Simulation summary

Sr2Y2Au2Se3S3 [#6] by HSE06 hybrid DFT (remark: doubtful: the cell and its end members may not have kept one structure) → ΔE_mix vs. P21/m SrYAuSe3 and P21/m SrYAuS3 31.17 meV per atom